formula	case	theory	ΔZPE of reaction (separated reactants → separated products) [eV]
H-covered Si(001)-2×1, strained by +1.5% in its plane	reaction H(g) + H* → H2(g) (abstraction by a radical) at a surface Si atom, A = 2.44 nm² per surface cell	r2SCAN+rVV10	0.06